Simulation summary

SbGaSeTe2 (R3m); PET-OMAD-S (machine-learned potential) (remark: doubtful: it includes the strain energy of another functional's geometry); formation energy: -0.20 eV/atom
Pd2CuSn (P-6m2); r²SCAN (remark: doubtful: it includes the strain energy of another functional's geometry); formation energy: -0.15 eV/atom
beta-Sb2Te3 (C2/m); PBEsol (remark: doubtful: it includes the strain energy of another functional's geometry); formation energy: -0.07 eV/atom; vs experiment: Sb2Te3 (rhombohedral, R-3m): formation enthalpy = -56.5 kJ/mol (298 K)
WCoSi (Pnma); LAK (remark: doubtful: it includes the strain energy of another functional's geometry); formation energy: -0.15 eV/atom